Calculated properties

* hexagonal RhHfGe [P-62m, #189]: r2SCAN hafnium 5d occupation number per atom 3.0, occupied Hf 5d band centre relative to E_F -2.94 eV, rhodium 4d occupation number per atom 8.3, occupied Rh 4d band centre relative to E_F -3.14 eV, germanium 4s occupation number per atom 1.3, occupied Ge 4s band centre relative to E_F -9.89 eV
* orthorhombic NbTi2Ge6 [C222, #21]: r2SCAN titanium 3d occupation number per atom 3.0, occupied Ti 3d band centre relative to E_F -1.64 eV, niobium 4d occupation number per atom 4.5, occupied Nb 4d band centre relative to E_F -2.38 eV, germanium 4s occupation number per atom 1.4, occupied Ge 4s band centre relative to E_F -8.42 eV
* hexagonal Bi2NbHf6 [P-62m, #189]: r2SCAN bismuth 6p occupation number per atom 3.6, occupied Bi 6p band centre relative to E_F -3.81 eV
* tetragonal PtCoSbO6 [P42nm, #102]: r²SCAN+U cobalt 3d occupation number per atom 6.8, centroid of the occupied Co 3d PDOS (E_VBM = 0) -5.11 eV, platinum 5d occupation number per atom 7.5, centroid of the occupied Pt 5d PDOS (E_VBM = 0) -3.81 eV, antimony 5s occupation number per atom 0.7, centroid of the occupied Sb 5s PDOS (E_VBM = 0) -8.94 eV
* tetragonal Ga4ZnNi3Y2 [P-4m2, #115]: r2SCAN yttrium 4d occupation number per atom 2.1, occupied Y 4d band centre relative to E_F -2.41 eV, nickel 3d occupation number per atom 8.9, occupied Ni 3d band centre relative to E_F -1.80 eV, zinc 3d occupation number per atom 9.9, occupied Zn 3d band centre relative to E_F -7.53 eV
* monoclinic C13H10Br2N2 [C2/c, #15]: r²SCAN+rVV10 bromine 4p occupation number per atom 5.1, centroid of the occupied Br 4p PDOS (E_VBM = 0) -1.03 eV
* monoclinic Rh2NiCr2 [C2/m, #12]: r2SCAN chromium 3d occupation number per atom 4.9, occupied Cr 3d band centre relative to E_F -2.20 eV, nickel 3d occupation number per atom 8.8, occupied Ni 3d band centre relative to E_F -1.90 eV, rhodium 4d occupation number per atom 8.3, occupied Rh 4d band centre relative to E_F -3.11 eV
* trigonal Ba2BO3Br [P-3m1, #164]: r2SCAN bromine 4p occupation number per atom 5.8, centroid of the occupied Br 4p PDOS (E_VBM = 0) -2.31 eV
* monoclinic EuHfAs2O8 [C2, #5]: r2SCAN europium 5d occupation number per atom 0.7, centroid of the occupied Eu 5d PDOS (E_VBM = 0) -6.70 eV, europium 4f occupation number per atom 7.0, centroid of the occupied Eu 4f PDOS (E_VBM = 0) -0.07 eV, hafnium 5d occupation number per atom 1.5, centroid of the occupied Hf 5d PDOS (E_VBM = 0) -7.71 eV
* Zr2Ni4Al3 [Cmce]: r2SCAN zirconium 4d occupation number per atom 3.0, occupied Zr 4d band centre relative to E_F -2.33 eV, nickel 3d occupation number per atom 8.9, occupied Ni 3d band centre relative to E_F -2.25 eV, aluminum 3p occupation number per atom 2.5, occupied Al 3p band centre relative to E_F -3.37 eV
* triclinic Nb12Li11O36 [P1, #1]: r2SCAN niobium 4d occupation number per atom 2.5, centroid of the occupied Nb 4d PDOS (E_VBM = 0) -3.41 eV, oxygen 2p occupation number per atom 4.9, centroid of the occupied O 2p PDOS (E_VBM = 0) -2.00 eV
* monoclinic MoAc2YO6 [P21/c, #14]: r²SCAN+U yttrium 4d occupation number per atom 1.2, centroid of the occupied Y 4d PDOS (E_VBM = 0) -3.80 eV, actinium 6d occupation number per atom 1.1, centroid of the occupied Ac 6d PDOS (E_VBM = 0) -3.71 eV, actinium 5f occupation number per atom 0.4, centroid of the occupied Ac 5f PDOS (E_VBM = 0) -3.17 eV